{"formula": "Ba2Bi2O13Si4", "sg": "C2/c", "xc": "r²SCAN", "mean on-site force constant Φii of Ba [N/m]": 93, "mean on-site force constant Φii of Bi [N/m]": 212, "mean on-site force constant Φii of Si [N/m]": 723, "mean on-site force constant Φii of O [N/m]": 285}
{"formula": "Rb2Tl2PdO6", "sg": "C2/m", "xc": "r²SCAN", "mean on-site force constant Φii of Rb [N/m]": 50, "mean on-site force constant Φii of Tl [N/m]": 199, "mean on-site force constant Φii of Pd [N/m]": 569, "mean on-site force constant Φii of O [N/m]": 153}
{"formula": "Cu3Au-type HfIr3", "xc": "r²SCAN", "mean on-site force constant Φii of Hf [N/m]": 222, "mean on-site force constant Φii of Ir [N/m]": 226}
{"formula": "Heusler Pd2HfAl", "sg": "Fm-3m", "xc": "r²SCAN", "mean on-site force constant Φii of Pd [N/m]": 61, "mean on-site force constant Φii of Hf [N/m]": 167, "mean on-site force constant Φii of Al [N/m]": 91}
{"formula": "YRuO3", "sg": "Pnma", "xc": "r²SCAN", "mean on-site force constant Φii of Y [N/m]": 197, "mean on-site force constant Φii of Ru [N/m]": 419, "mean on-site force constant Φii of O [N/m]": 202}
{"formula": "InNiTb", "sg": "P-62m", "xc": "r²SCAN", "mean on-site force constant Φii of Tb [N/m]": 92, "mean on-site force constant Φii of Ni [N/m]": 67, "mean on-site force constant Φii of In [N/m]": 103}
{"formula": "Cu2MgSnTe4", "sg": "I-4", "xc": "r²SCAN+rVV10", "mean on-site force constant Φii of Cu [N/m]": 66, "mean on-site force constant Φii of Mg [N/m]": 85, "mean on-site force constant Φii of Sn [N/m]": 139, "mean on-site force constant Φii of Te [N/m]": 114}
{"formula": "MgMn2S4", "sg": "P2/m", "xc": "r²SCAN", "mean on-site force constant Φii of Mg [N/m]": 94, "mean on-site force constant Φii of Mn [N/m]": 138, "mean on-site force constant Φii of S [N/m]": 120}
{"formula": "BaSrZn2O2Se2", "sg": "P3m1", "xc": "r²SCAN", "mean on-site force constant Φii of Ba [N/m]": 111, "mean on-site force constant Φii of Sr [N/m]": 101, "mean on-site force constant Φii of Zn [N/m]": 121, "mean on-site force constant Φii of O [N/m]": 144, "mean on-site force constant Φii of Se [N/m]": 96}
{"formula": "HfLa2O5", "sg": "Pnma", "xc": "r²SCAN", "mean on-site force constant Φii of La [N/m]": 191, "mean on-site force constant Φii of Hf [N/m]": 371, "mean on-site force constant Φii of O [N/m]": 157}
{"formula": "Mo2O4Zn", "sg": "Fd-3m", "xc": "r²SCAN+U", "mean on-site force constant Φii of Zn [N/m]": 151, "mean on-site force constant Φii of Mo [N/m]": 360, "mean on-site force constant Φii of O [N/m]": 212}
{"formula": "Ba4InSbO8", "sg": "Cmmm", "xc": "r²SCAN", "mean on-site force constant Φii of Ba [N/m]": 104, "mean on-site force constant Φii of In [N/m]": 275, "mean on-site force constant Φii of Sb [N/m]": 572, "mean on-site force constant Φii of O [N/m]": 147}